HSE06 predicts that BiIn2O5 [C2/c, monoclinic] (remark: doubtful: it includes the strain energy of another functional's geometry) has an E_form of -1.2 eV per atom. optB86b-vdW gives As2GaIn2Sb [I-4m2, tetragonal] a calculated band gap of 0.0 eV. HISS gives neutral thallium on the tin site (Tl_{Sn}) in Cl3SnTl [R-3, rhombohedral] (30-site supercell) a calculated maximum gap around the Fermi energy of 1.413 eV, a calculated E_LUMO − E_HOMO of 0.911 eV, a net magnetic moment of the simulation cell (spin only) of 1 μB and a maximum local spin moment of 0.311 μB. r2SCAN+SOC predicts that ordered Hf0.4Zr0.6C [C2/m, monoclinic] has a mean density of states in a window of roughly ±0.2 eV centred on E_F of 0.127 states/eV per atom. TM gives a neutral arsenic vacancy defect (Vac_{As}) in As3La8PtTe4 [R-3m, rhombohedral] (32-site supercell) a mean density of states in a window of roughly ±0.4 eV centred on E_F of 0.677 states/eV per atom. HISS+SOC predicts that GeSi2Ta3Ti3 [P-62m, hexagonal] has a calculated band gap of 0.0 eV. r2SCAN predicts that a (110)-oriented B2 CsH surface (15.8 Å thick film) has an E_surf of 0.2 J/m^2. BLYP gives Ge substituting for Bi (site 1 of 2) in KNaMg2Bi2 [P4mm] (1 in 8) (remark: doubtful) a net magnetic moment of the simulation cell (spin only) of 0.333 μB and a maximum local spin moment of 0.052 μB. rev-vdW-DF2 gives a neutral indium vacancy defect (Vac_{In}) in Ca3In2Mg3 [P-62m, hexagonal] (relative to the pure elements, supercell of 24 atoms) (remark: doubtful: it includes the strain energy of another functional's geometry) a defect formation enthalpy ΔH_f of 1.3 eV. MS-PBEl gives a (110)-oriented HgK2Te2 surface [C2/m, monoclinic] (14.6 Å thick film) a calculated band gap of 2.0 eV. HSE06 gives a silicon-on-nitrogen substitution (Si_{N}) (site 1 of 3) in In2N6Sc3Y [C2, monoclinic] (site fraction 1/18) a substitution energy E_sub of 5.9 eV. PET-OMat-S+D3(BJ) (machine-learned potential) predicts that a two-dimensional structure of Hf2S5SeTi [Cm, monoclinic] (1-layer-thick film) has an E_form of -1.4 eV per atom.